Calculated properties

* BiBr₃ (C2/m), sheet, layer number N = 1: r2SCAN+D3(BJ) cleavage energy 0.17 J/m^2